Calculated properties

Crystal	Symmetry	Theory	Result
KSi$_2$N$_3$	#36	r²SCAN	density 3.40 g/cc; E$_{coh}$ per atom 5.21 eV/atom
Sc$_3$UZrS$_5$	#160	r2SCAN+rVV10	density 5.67 g/cc; decomposition energy (negative if stable) 68 meV per atom; E$_{coh}$ per atom 5.96 eV/atom; electronic DOS g(E$_F$) 0.62 per eV per atom